Compound	Space group	Theory	Result
Na2AgMgBr5	Cmc21	r2SCAN+rVV10 shifted to the HSE06 gap	n (E ∥ a, λ = 589 nm) 1.84; refractive index along the b axis at 589 nm 1.87; refractive index for 589 nm light polarised parallel to the c-axis 1.87
Cs3NaOs2O8	P-3m1	DFT-r2SCAN	electron effective mass 7.70 m₀
Au2In3Ga9	Immm	DFT-r2SCAN	Au 5d partial density of states at the Fermi level per eV per Au atom 0.095; In 5s partial density of states at the Fermi level per eV per In atom 0.16; In 5p partial density of states at the Fermi level per eV per In atom 0.23; Ga 4s partial density of states at the Fermi level per eV per Ga atom 0.079; Ga 4p partial density of states at the Fermi level per eV per Ga atom 0.28
rhombohedral LaTa2Fe9	R-3m, rhombohedral	DFT-r2SCAN	E_form 0.0 eV atom⁻¹